Simulation summary

## reaction RhCp(CO)2* + H* → Rh(CO)2* + CpH* on Rh(211) precovered with 11.2 H per nm², 1.78 nm² cell
rev-vdW-DF2 results
remark: this method missed its lab check on clean surfaces' barriers; an adsorbate's ring lies on the surface, and has nearly left its metal; the barrier may be too low, as DFT didn't follow the whole path; DFT didn't follow the whole path
activation barrier from the separately adsorbed reactants: 0.79 eV

## surface step MoBr$_4$* + Si* → MoBr$_3$* + SiBr* on hexagonal MoSi$_2$(10$\bar{1}$1) (Si termination)
r2SCAN+rVV10//rev-vdW-DF2 results
remark: the same calculation in rev-vdW-DF2 missed its lab check; the surface itself rearranges; a much lower path may exist; further bonds break past the saddle
activation barrier from the separately adsorbed reactants: 1.80 eV